{"compound": "a-InZnO (In:Zn = 1:3)", "system": "Zn atom (bonded to 4 O; 3.70 Å from the defect) at an O vacancy (charge 0; the missing O was bonded to 1 In and 3 Zn; nearest metals Zn at 1.8 Å, Zn at 1.9 Å, In at 2.2 Å, Zn at 2.8 Å and Zn at 3.4 Å)", "method": "LAK on r²SCAN geometries", "remark": "such values missed their lab check; a learned potential made the glass", "zinc-67 quadrupolar coupling C_Q [MHz]": 22.8}
{"compound": "amorphous 1:1:4 indium-gallium-zinc oxide", "system": "Zn atom (bonded to 4 O; 3.35 Å from the defect) at an O vacancy with one H 2.1 Å away (charge -1; as H on metal; the missing O was bonded to 1 Ga and 2 Zn; the metals nearest to the vacant site are Ga at 1.5 Å, Zn at 1.6 Å, Zn at 1.9 Å, Ga at 3.3 Å and Zn at 3.4 Å)", "method": "HSE06 on r²SCAN geometries", "remark": "such values missed their lab check; a learned potential made the glass; it may ionize in a larger cell; metals trap two of the electrons, and in HSE06 such forms are almost never as stable as charge +1", "zinc-67 quadrupolar coupling C_Q [MHz]": -16.5}